Computed values

Formula	Symmetry	Functional	Formation energy [eV per atom]
NaMgRhH6	P-31c	DFT-r2SCAN	-0.35